r²SCAN on PBEsol geometries run on Ru (P63/mmc), randomly placed interstitial B atoms, 6.2 per 100 lattice sites finished: electronic density of states at the Fermi energy, N(EF) = 0.75 states/(eV atom)
RPBE on rescaled r²SCAN geometries run on cubic scandium trialuminide (Pm3̄m), substrate-free layer, 1.18 nm thick, parallel to the (111) plane, 5-atomic-layer slab, ordered Cl adsorption on the top side at a coverage of 3.5 × 10¹⁴ atoms/cm² finished: DOS(EF) normalised by the number of atoms in the conductor = 0.452 states/(eV atom)
PBEsol on rescaled r²SCAN geometries run on tetragonal tungsten disilicide (I4/mmm), substrate-free layer, 0.45 nm thick, parallel to the (110) plane, 2-layer slab finished: electronic density of states at the Fermi energy, N(EF) = 0.797 states/(eV atom)
PBEsol on rescaled r²SCAN geometries run on cubic iridium (Fm3̄m), substrate-free layer, 0.44 nm thick, parallel to the (111) plane, 2-layer slab finished: electronic density of states at the Fermi energy, N(EF) = 1.43 states/(eV atom)
DFT-PBEsol run on cubic cobalt monosilicide (P2₁3), germanium atoms randomly occupying silicon lattice sites, concentration 6% on the silicon sublattice, 3.1 per 100 sites overall finished: electronic density of states at the Fermi energy, N(EF) = 0.17 states/(eV atom)
DFT (r2SCAN) run on hexagonal molybdenum phosphide (P6̄m2), substrate-free layer, 1.11 nm thick, parallel to the (0001) plane, 7 atomic planes, top and bottom surfaces terminated by phosphorus finished: electronic density of states at the Fermi energy, N(EF) = 0.285 states/(eV atom)
PBEsol on rescaled r²SCAN geometries run on Os (P63/mmc), free-standing 1.53 nm diameter [2-1-10] nanowire, 36 atoms per repeat finished: electronic density of states at the Fermi energy, N(EF) = 1.14 states/(eV atom)
r²SCAN on PBEsol geometries run on TiSi2 (Fddd), randomly placed Ge atoms on Si sites, 2.9 per 100 lattice sites, or 4% of the Si sites finished: electronic density of states at the Fermi energy, N(EF) = 0.35 states/(eV atom)
r²SCAN on PBEsol geometries run on hexagonal tungsten carbide (P6̄m2), hydrogen atoms randomly occupying carbon lattice sites, concentration 6% on the carbon sublattice, 2.9 per 100 sites overall finished: electronic density of states at the Fermi energy, N(EF) = 0.23 states/(eV atom)
RPBE on rescaled r²SCAN geometries run on cubic ruthenium aluminide (Pm3̄m), substrate-free layer, 1.81 nm thick, parallel to the (111) plane, 21 atomic planes, top and bottom surfaces terminated by aluminum finished: electronic density of states at the Fermi energy, N(EF) = 0.865 states/(eV atom)
DFT-PBEsol run on cubic cobalt aluminide (Pm3̄m), substrate-free layer, 1.2 nm thick, parallel to the (110) plane, 6-atomic-layer slab, ordered Cl adsorption on the top side at a coverage of 8.9 × 10¹⁴ atoms/cm² finished: DOS(EF) normalised by the number of atoms in the conductor = 0.452 states/(eV atom)
PBEsol + non-self-consistent spin-orbit coupling on rescaled r²SCAN geometries run on PtAl (P213), free-standing 0.98 nm thick (100) film, 8 atomic layers, both faces Al/Pt-terminated and cut 0.92 Å above the next Al/Pt layer finished: electronic density of states at the Fermi energy, N(EF) = 0.342 states/(eV atom)